As2Ca2Mg2O (I4/mmm) by r²SCAN => phonon cut-off frequency ν_max 468 cm-1, highest longitudinal-optic mode frequency at the Brillouin zone centre 468 cm-1, phonon band center 221 cm-1, ΘD from the first moment of the phonon DOS 424 K, largest phonon DOS gap 0 cm-1, zero-point vibrational energy (ZPVE) 41.1 meV per atom
BiFMoO4 (C2/m) by r²SCAN => phonon cut-off frequency ν_max 980 cm-1, highest longitudinal-optic mode frequency at the Brillouin zone centre 980 cm-1, phonon band center 320 cm-1, ΘD from the first moment of the phonon DOS 613 K, largest phonon DOS gap 309 cm-1, zero-point vibrational energy (ZPVE) 59.5 meV per atom
Mn2O9Sr3W (P-3m1) by r²SCAN+U (remark: has imaginary modes; may be too low, without LO-TO splitting) => phonon cut-off frequency ν_max 870 cm-1
AuBe5-type Ni5Zr by r²SCAN => phonon cut-off frequency ν_max 398 cm-1, phonon band center 191 cm-1, ΘD from the first moment of the phonon DOS 367 K, largest phonon DOS gap 24 cm-1, zero-point vibrational energy (ZPVE) 35.6 meV per atom, specific heat cv at 298 K 0.359 J g⁻¹ K⁻¹; vs experimental value: Debye temperature = 485 K (AuBe5 type)
Br4Na2Zn (Pnma) by r²SCAN+rVV10 => phonon cut-off frequency ν_max 249 cm-1, highest longitudinal-optic mode frequency at the Brillouin zone centre 249 cm-1, phonon band center 119 cm-1, ΘD from the first moment of the phonon DOS 228 K, largest phonon DOS gap 23 cm-1, zero-point vibrational energy (ZPVE) 22.1 meV per atom
Ba2CaFeO6 (Fm-3m) by r²SCAN+U (remark: may be too low, without LO-TO splitting) => phonon cut-off frequency ν_max 679 cm-1
O3ScV (R-3) by r²SCAN+U => phonon cut-off frequency ν_max 702 cm-1, highest longitudinal-optic mode frequency at the Brillouin zone centre 679 cm-1, phonon band center 367 cm-1, ΘD from the first moment of the phonon DOS 704 K, largest phonon DOS gap 0 cm-1, zero-point vibrational energy (ZPVE) 68.2 meV per atom
BaO6RhSb (P312) by r²SCAN => phonon cut-off frequency ν_max 679 cm-1, highest longitudinal-optic mode frequency at the Brillouin zone centre 663 cm-1, phonon band center 351 cm-1, ΘD from the first moment of the phonon DOS 674 K, largest phonon DOS gap 71 cm-1, zero-point vibrational energy (ZPVE) 65.4 meV per atom
AgAsIn2Se2 (I-4m2) by r²SCAN+rVV10 (remark: may be too low, without LO-TO splitting) => phonon cut-off frequency ν_max 236 cm-1
Bi2S2Se (R-3m) by r²SCAN+rVV10 => phonon cut-off frequency ν_max 259 cm-1, phonon band center 131 cm-1, ΘD from the first moment of the phonon DOS 251 K, largest phonon DOS gap 0 cm-1, zero-point vibrational energy (ZPVE) 24.4 meV per atom, specific heat cv at 298 K 0.213 J g⁻¹ K⁻¹
CuScSe3Sr (Cmcm) by r²SCAN => phonon cut-off frequency ν_max 270 cm-1, highest longitudinal-optic mode frequency at the Brillouin zone centre 270 cm-1, phonon band center 138 cm-1, ΘD from the first moment of the phonon DOS 266 K, largest phonon DOS gap 0 cm-1, zero-point vibrational energy (ZPVE) 25.8 meV per atom
Ir2Si (Pnma) by r²SCAN => phonon cut-off frequency ν_max 407 cm-1, phonon band center 198 cm-1, ΘD from the first moment of the phonon DOS 380 K, largest phonon DOS gap 63 cm-1, zero-point vibrational energy (ZPVE) 36.9 meV per atom, specific heat cv at 298 K 0.166 J g⁻¹ K⁻¹